PtIr2Co3Ti2 (C2/m)
functional: PBEsol+DMFT
largest lasting moment of a d shell in the paramagnet: 0.433 μB
largest instantaneous moment of a d shell: 1.586 μB
mass enhancement of the quasiparticles: 1.539

GaCoRhMn (F-43m), (110) face, thickness t = 8.2 Å
functional: PBEsol
work function: 4.72 eV

La4Ni3Pt3Mn2Si8 (C2)
functional: r²SCAN
net magnetic moment: 0.34 μB/atom

Ta2RuFe3 (P63/mmc)
functional: LDA
net magnetic moment: 0.18 μB/atom